Simulation summary

Ca2B2SiO7 [P-421m]; optB88-vdW; computed bandgap energy: 5.90 eV